HfZrO4 (Pc), N on O's site next to N on O's site, polar orthorhombic phase, Hf and Zr in alternate (001) planes, charge -1, spin 1/2, on the O site with 2 Hf and 1 Zr at a mean 2.11 Å and the O site with 2 Hf and 2 Zr at a mean 2.19 Å, about C1 symmetry, nucleus: O with 2 Zr at 2.14 to 2.26 Å and 2 Hf at 2.15 to 2.25 Å, 2.79 Å from the atom with the most spin / PBEsol on HSE06 geometries (remark: this charge is never the stable one) / ¹⁷O hyperfine coupling (Axx + Ayy + Azz)/3 -9.14 MHz / ¹⁷O anisotropic HFCC A_aniso (A∥ = A_iso + 2A_aniso) -4.55 MHz / ¹⁷O NQCC -1.51 MHz / Voronoi atomic spin population ρ 0.029 electrons
alpha-alumina (R-3c, rhombohedral), Hf_{Al}-Zn_{Al} complex, charge +1, spin 1/2, about C1 symmetry, nucleus: O with 3 Al at 1.84 to 1.94 Å and 1 Zn at 1.91 Å, 3.08 Å from the atom with the most spin / r²SCAN on HSE06 geometries (remark: HSE06, which gave the structure, may spread the hole too far; in a test radical the isotropic part was over 25% off the all-electron value) / ¹⁷O hyperfine coupling (Axx + Ayy + Azz)/3 -5.79 MHz / ¹⁷O anisotropic HFCC A_aniso (A∥ = A_iso + 2A_aniso) -9.62 MHz
monoclinic ZrO2 (P21/c), Ga on Zr's site next to Ga on Zr's site, charge -1, spin 1/2, about C1 symmetry, nucleus: O with 1 Ga at 1.91 Å and 2 Zr at 2.17 to 2.22 Å, 2.5 Å from the atom with the most spin / DD-PBE0 on HSE06 geometries (remark: this charge is never the stable one) / ¹⁷O hyperfine coupling (Axx + Ayy + Azz)/3 -25.1 MHz / ¹⁷O anisotropic HFCC A_aniso (A∥ = A_iso + 2A_aniso) -21.7 MHz / ¹⁷O NQCC -3.93 MHz / Voronoi atomic spin population ρ 0.126 electrons
ferroelectric orthorhombic hafnium oxide, Si_{Hf}-Zr_{Hf} complex, charge -1, spin 1/2, about C1 symmetry, nucleus: O with 1 Zr at 2.08 Å and 2 Hf at 2.08 to 2.19 Å, 2.56 Å from the atom with the most spin / PBEsol on HSE06 geometries (remark: the electron may be partly the host's own) / ¹⁷O hyperfine coupling (Axx + Ayy + Azz)/3 -22.2 MHz / ¹⁷O anisotropic HFCC A_aniso (A∥ = A_iso + 2A_aniso) -2.95 MHz / ¹⁷O NQCC 1.15 MHz / Voronoi atomic spin population ρ 0.034 electrons
monoclinic gallium oxide, point defect K_{Ga}, charge +2, spin 2, on the Ga site with 4 O at a mean 1.84 Å, about C1 symmetry, nucleus: O with 2 Ga at 1.97 to 1.99 Å and 1 K at 2.23 Å, with the most spin / HSE06 (remark: a lower, rearranged state exists; the ground state is unsure) / ¹⁷O hyperfine coupling (Axx + Ayy + Azz)/3 -12.4 MHz / ¹⁷O anisotropic HFCC A_aniso (A∥ = A_iso + 2A_aniso) -32.7 MHz / ¹⁷O NQCC -13.7 MHz / quadrupolar asymmetry parameter ηQ 0.31 / Voronoi atomic spin population ρ 0.857 electrons / local s-channel spin population (PAW-sphere projection) 0.012 electrons
magnesium oxide (Fm-3m, cubic), Li_{Mg}-N_{O} complex, charge -1, spin 1/2, about C4v symmetry, nucleus: O with 5 Mg at 2.04 to 2.08 Å and 1 Li at 2.17 Å, 3.03 Å from the atom with the most spin, mean of 4 alike / r²SCAN on HSE06 geometries (remark: in a test radical the isotropic part was over 25% off the all-electron value) / ¹⁷O hyperfine coupling (Axx + Ayy + Azz)/3 -5.49 MHz / ¹⁷O anisotropic HFCC A_aniso (A∥ = A_iso + 2A_aniso) -3.28 MHz
α-quartz SiO2 (P3221), interstitial K, charge 0, spin 1/2, about C1 symmetry, nucleus: O with 2 Si at 1.59 to 1.72 Å and 1 K at 2.46 Å, 1.72 Å from the atom with the most spin / r²SCAN on HSE06 geometries (remark: this charge is never the stable one; in a test radical the isotropic part was over 25% off the all-electron value) / ¹⁷O hyperfine coupling (Axx + Ayy + Azz)/3 -26.4 MHz / ¹⁷O anisotropic HFCC A_aniso (A∥ = A_iso + 2A_aniso) -2.59 MHz